Calculations on SnSi5Ge6 [C2] (-1% biaxial strain in the (010) plane) with DFT-PBE yield a hole effective mass (harmonic mean over directions) of 0.106 m_e, an elastic strain energy of 1.913 meV/atom and an average in-plane stress (tensile positive) of -1.333 GPa.

With TPSS, we obtain for HZO (HfZrO$_{4}$) [I4$_{1}$/a, #88] (under biaxial strain of +3% in the (001) plane) (remark: doubtful) a hole effective mass (harmonic mean over directions) of 1.355 m_e.

With DFT-r2SCAN, we obtain for α-HGaO2 [Pnma] (remark: doubtful) a hole effective mass (harmonic mean over directions) of 2.707 m_e.

With optB86b-vdW, we obtain for SnGeS$_{3}$Se [P1, #1] (+3% (001) biaxial strain, out-of-plane dimension fixed) (remark: doubtful) a hole effective mass (harmonic mean over directions) of 1.237 m_e.

With DFT-PBEsol, we obtain for lead metastannate (PbSnO$_{3}$) [Imma, #74] a hole effective mass (harmonic mean over directions) of 1.549 m_e.

Calculations on rhombohedral potassium niobate (+1% strain along the [11$\bar{2}$0] axis, no transverse cell relaxation) with RPBE (remark: doubtful) yield a hole effective mass (harmonic mean over directions) of 1.719 m_e.

Calculations on aluminum tantalate (AlTaO$_{4}$) [C2/m, #12] (-3% (001) biaxial strain, out-of-plane dimension fixed) with DFT-PBEsol yield a hole effective mass (harmonic mean over directions) of 2.401 m_e, an elastic strain energy of 34.48 meV/atom and an average in-plane stress (tensile positive) of -16.20 GPa.

Calculations on Li$_{2}$SnO$_{2}$ [P$\bar{3}$m1, #164] with DFT-PBE yield a hole effective mass (harmonic mean over directions) of 0.975 m_e.